| Formula | Symmetry | Functional | Result |
|---|---|---|---|
| cubic Ca1 La1 Rh2 | Fm-3m, no. 225 | r2SCAN+rVV10 | DOS within ~0.2 eV of EF 0.462 states/eV per atom; average vF 6.121 10⁵ m/s |
| PdPtH6 | R-3 | r2SCAN+rVV10+SOC | DOS within ~0.2 eV of EF 0.130 states/eV per atom |